Calculated properties

Calculations on Be-Zr co-doped h-BN-like AlN (8.33% Be, 8.33% Zr of cation sites), constrained to be planar (0 GPa, Al$_{40}$Be$_{4}$Zr$_{4}$N$_{48}$ quasirandom supercell, single configuration) with DFT-r2SCAN (remark: the same calculation in HSE06 missed its lab check) yield a theoretical band-gap energy (counting any defect levels) of 2.29 eV.